When trigonal ZrGaRbCl6 in P-31c, No. 163 is calculated with r2SCAN+rVV10, the effective mass of electrons is 19.00 m0. We ran r2SCAN+U on rhombohedral MnFrF3 in R-3m, No. 166 and found that its effective mass of electrons is 0.41 m0. When rhombohedral Bi2SrS4 in R-3m, No. 166 is calculated with r2SCAN+rVV10, the effective mass of electrons is 0.33 m0. We ran DFT (r2SCAN) on RbMn(SeO4)2 in P-1 and found that its effective mass of electrons is 25.00 m0. When monoclinic ZrIBr in P2_1/m, No. 11 is calculated with r2SCAN+rVV10, the effective mass of electrons is 0.81 m0. We ran r2SCAN+rVV10 on monoclinic C14H9BrN2O2 in P2_1, No. 4 and found that its effective mass of electrons is 18.00 m0. When monoclinic RhBaCsO3 in C2/m, No. 12 is calculated with DFT (r2SCAN), the effective mass of electrons is 7.90 m0. We ran DFT (r2SCAN) on rhombohedral YSm3Li4Se8 in R-3m, No. 166 and found that its effective mass of electrons is 0.51 m0. We ran r2SCAN+rVV10 on C20H16N2O2 in P-1 and found that its effective mass of electrons is 4.20 m0. We ran r2SCAN+rVV10 on triclinic C24H22N4O6 in P-1, No. 2 and found that its effective mass of electrons is 4.40 m0. When Ca6AsN2Br3 in C2/m is calculated with DFT (r2SCAN), the effective mass of electrons is 0.66 m0. We ran r2SCAN+rVV10 on triclinic C20H18B2N2O12 in P-1, No. 2 and found that its effective mass of electrons is 7.10 m0. We ran r2SCAN+rVV10 on monoclinic C14H8Mn2N2O10 in P2_1/c, No. 14 and found that its effective mass of electrons is 6.00 m0. When monoclinic In3TbPm2Se6 in C2/m, No. 12 is calculated with r2SCAN+rVV10, the effective mass of electrons is 0.67 m0. When orthorhombic TaCa5N5 in Pbcm, No. 57 is calculated with DFT (r2SCAN), the effective mass of electrons is 0.44 m0. When trigonal KCs3Te2O8 in P-3m1, No. 164 is calculated with DFT (r2SCAN), the effective mass of electrons is 0.63 m0. When KMgInBr6 in P-31c is calculated with r2SCAN+rVV10, the effective mass of electrons is 0.85 m0. We ran r2SCAN+rVV10 on monoclinic C17H16ClNO in P2_1, No. 4 and found that its effective mass of electrons is 5.10 m0. When Na2SrNp2O7 in I4/mmm is calculated with DFT (r2SCAN), the effective mass of electrons is 7.90 m0. When monoclinic AmNpO5 in C2/c, No. 15 is calculated with DFT (r2SCAN), the effective mass of electrons is 2.60 m0. When MnPS3 in C2/m is calculated with r2SCAN+rVV10, the effective mass of electrons is 1.20 m0. When tetragonal C10H16N8O3 in I4_1, No. 80 is calculated with r2SCAN+rVV10, the effective mass of electrons is 22.00 m0. When trigonal BeBa2H6 in P-3m1, No. 164 is calculated with DFT (r2SCAN), the effective mass of electrons is 0.47 m0. We ran r2SCAN+rVV10 on gamma-glycine (C2H5O2N) and found that its effective mass of electrons is 2.60 m0.